Computed values

1. amorphous SiO$_2$ with 4.1 OH/nm², reaction [C2H3O2]* + Ru(cymene)(chd) → [C2H3O2]Ru(cymene)* + chd (Ru(cymene)(chd) = (1,3-cyclohexadiene)(p-cymene)ruthenium) at a full inhibitor layer of acetic acid (bound by AcOH + OH* → C2H3O2* + H2O; 3.4 per nm²), 1.45 nm² periodic slab, gas held at 10 Pa: transition-state theory on rev-vdW-DF2//r2SCAN+rVV10 (remark: not checked against measurements; from a constrained structure, not a true saddle; one patch of a glass that a learned potential made; the products lie above the transition state; the slab has a lower form; with estimated vibrations) Arrhenius activation energy of the reaction from the adsorbed state at 250 °C 2.90 eV, log10 of the forward rate constant from the adsorbed state (s⁻¹) at 250 °C -15.7, log10 of the reaction probability at 250 °C -29.7
2. amorphous Si$_3$N$_4$ surface with 4.3 NH$_2$ nm⁻² and 4.3 NH nm⁻², reaction N-H* + MoO2Cl2 → N-MoO2Cl* + HCl at a full inhibitor layer of acetic acid (bound by AcOH + NH2* → C2H3O2* + NH3; 4.3 per nm²), 1.16 nm² periodic slab, gas held at 10 Pa: transition-state theory on HSE06-D3(BJ)//r2SCAN+rVV10 (remark: not checked against measurements; its edge-sharing tetrahedra may be unusually reactive; one patch of a glass that a learned potential made; the slab has a lower form; with estimated vibrations) Arrhenius activation energy of the reaction from the adsorbed state at 400 °C 1.51 eV, log10 of the forward rate constant from the adsorbed state (s⁻¹) at 400 °C 1.9, log10(k$_{rev}$/s⁻¹) at 400 °C 7.2, k$_B$ T² d ln k$_{des}$/dT for the gaseous product at 400 °C 0.31 eV, log10 of the desorption rate constant of the gaseous product in s⁻¹ at 400 °C 12.7, log10 of the reaction probability at 400 °C -6.9
3. amorphous Al$_2$O$_3$ with 7.2 OH/nm², reaction O-H* + AlMe2(OiPr) → O-AlMe2* + iPrOH (AlMe2(OiPr) = isopropoxodimethylaluminium) at a full inhibitor layer of acetic acid (bound by AcOH + OH* → C2H3O2* + H2O; 5.4 per nm²), 1.11 nm² periodic slab, gas held at 10 Pa: transition-state theory on optB88-vdW//r2SCAN+rVV10 (remark: not checked against measurements; one patch of a glass that a learned potential made; the reference layer relaxed to a lower form; the slab has a lower form; with estimated vibrations) Arrhenius activation energy of the reaction from the adsorbed state at 250 °C 2.53 eV, log10 of the forward rate constant from the adsorbed state (s⁻¹) at 250 °C -11.3, log10(k$_{rev}$/s⁻¹) at 250 °C 7.2, log10 of the reaction probability at 250 °C -20.2